DFT results

Q: What does HISS give for Ba3NiRu2Ir3As6 in F222 (+2.4% biaxial strain in the (100) plane)?
A: The density of states within about 0.4 eV of the Fermi level is 0.449 states/eV per atom.